Calculated properties

| Formula | Space group | System | Functional | Theoretical minimum vertical band gap [eV] |
|---|---|---|---|---|
| GaAlSeS | P3m1 | (0001) in-plane biaxial strain of -3% | HSE06+D3(BJ) | 3.219 |
| Y3CuS6 | P-1 | - | r2SCAN+D3(BJ)-ATM | 0.451 |
| Mg2BiSbO6 | R-3 | - | TM | 2.823 |
| Tl2HgSiSe4 | I-42m | at 0.5 GPa | HISS+SOC | 1.341 |
| ScAlCO | P6_3mc | - | GW (G0W0@HSE06) | 3.967 |
| CdSiN2 | I-42d | at 5 gigapascals | DFT-HSE06 | 3.740 |
| Ag3AlGa2O6 | C2/m | -1% [001] uniaxial strain | GW (G0W0@PBEsol) | 2.288 |
| RaSr2Se3 | P-3m1 | (11-20) in-plane biaxial strain of +1% | DFT-HSE06 | 3.416 |